Simulation summary

Compound & Symmetry & Case & Functional & Remark & Result \\
\hline
the gas-phase dissociative ionization e⁻ + POI → PO⁺ + I + 2 e⁻ & - & - & PBE0-D3(BJ)//ωB97X-D3(BJ) & not checked against measurements & E$_{th}$ (thermochemical, 0 K) 11.04 eV \\
adsorbed H atom on the mixed Al–Sc termination of Al$_3$Sc(111) in the presence of preadsorbed N (13.8 atoms nm⁻²) & - & 1.16 nm² cell & rev-vdW-DF2 & this method missed its lab check on clean surfaces; the surface itself rearranges; the layer rearranges into a lower form than its reference; the layer is metastable & E$_{form}$ (ref. H$_2$(g)) -0.79 eV; shift in adsorption energy vs. the clean surface (positive if weaker) -0.36 eV \\
reaction [Cu(NO$_3$)(H$_2$O)$_5$]⁺ + NO$_3$⁻ ⇌ [Cu(NO$_3$)$_2$(H$_2$O)$_4$] + H$_2$O in water & - & ligand, in any protonation state: nitrate & PBE0-D3(BJ)/SMD//B3LYP-D4 with 12 explicit outer waters & the same calculation in ωB97M-V/SMD missed its lab check; the method's mean absolute error on like measurements is 2.2 log units & lg K for complex formation at 25 °C 1.5 \\
the gas-phase reaction SnH(NMe2)3 → Sn(NMe2)3 + H & - & - & a collision-limit estimate on ωB97M-V//PBE0-D3(BJ) & not checked against measurements & upper bound on log10(k∞/s⁻¹) at 200 °C -15.3; upper bound on log10(k∞/s⁻¹) at 300 °C -9.7; upper bound on log10(k∞/s⁻¹) at 400 °C -5.8 \\
gas-phase dissociative ionization e⁻ + 4-ClC6H4NH2 → C6H5ClN⁺ (SMILES [NH]c1ccc(Cl)cc1) + H + 2 e⁻ & - & parent molecule: 4-chloroaniline & r²SCAN-D4//ωB97X-D3(BJ) & - & E$_{th}$ (thermochemical, 0 K) 11.63 eV \\
tetragonal MoSi$_2$(112) slab with Si termination and a NO adsorbate layer & - & 1.24 nm² cell & RPBE//rev-vdW-DF2 & not checked against measurements; the surface itself rearranges; at best metastable in rev-vdW-DF2 & E$_{ads}$ per adsorbate at 6.5 nm⁻² (average, negative = bound) -1.77 eV \\
otherwise H-covered Ge(001)-2×1 & - & reaction C2H4(g) → C2H4* (addition to dangling bonds; one C atom bonds to each site) at the two atoms of one dimer (bare Ge and bare Ge), 2.56 nm² cell & r²SCAN+rVV10 & - & distance between C and Ge at the transition state, the shorter of two bonds the reaction forms 2.19 Å; distance between C and Ge at the transition state, the longer of two bonds the reaction forms 2.88 Å; minimum possible magnitude of the imaginary frequency at the saddle point 159 cm^-1 \\
a shorted capacitor of polar (Pca21) Hf0.5Zr0.5O2 (001) between Re(0001) electrodes & - & 8 cation planes thick, ordered alloy, hcp Re strained to fit the film, abrupt single-domain model, polarization counted from cubic fluorite & PBEsol with a finer k-mesh on r²SCAN+rVV10 geometries & the same calculation in HSE06 missed its lab check; the electrode is strained by up to 5.5% & Φ$_n$ (P pointing away from the interface) 1.42 eV; φ$_{Bn}$ at the interface where P points from the film into the electrode 1.96 eV; φ$_{Bp}$ at the interface where P points from the electrode into the film 2.64 eV; hole SBH at the interface on the head side of the polarization vector 2.11 eV \\
Mo(HN(CH3)2)N adsorbed on Mo/N-terminated β-Mo2N(001) & - & - & rev-vdW-DF2 & the program warned about an electronic state & nearest-neighbor distance from adsorbate Mo to surface Mo 2.43 Å; minimum adsorbate–surface Mo–N distance 2.63 Å; minimum adsorbate–surface N–Mo distance 2.11 Å; longest intra-adsorbate Mo-N bond length 2.23 Å; longest intra-adsorbate C-N bond length 1.49 Å \\
S substituting for Si at the coincidence interface of Si-terminated NiSi2(111) with Si-terminated 3C-SiC(111) & - & substituting for Si 2.5 Å from the interface plane, one solute atom per 1.13 nm², matched at 9:13 surface cells, rotated by 13.9°, SiC strained by 2.9% and 2.9% & DFT-r2SCAN & not checked against measurements; an idealized interface, with no sites tried inside the SiC & ΔE$_{seg}$ from a substitutional site in bulk NiSi$_2$ (negative = attractive) -0.02 eV \\
ordered Ge$_{0.25}$Si$_{0.75}$ & No. 115 & Pb$_\text{Ge}$, an ordered alloy & DFT-HSE06 & this method missed its lab check & only stable charge state 0.00 e \\
gas-phase reaction GeCl2(OH)2 → GeCl2(OH) + OH & - & - & a collision-limit estimate on ωB97M-V//PBE0-D3(BJ) & not checked against measurements & upper bound on log10(k∞/s⁻¹) at 200 °C -26.9; upper bound on log10(k∞/s⁻¹) at 300 °C -19.0; upper bound on log10(k∞/s⁻¹) at 400 °C -13.5 \\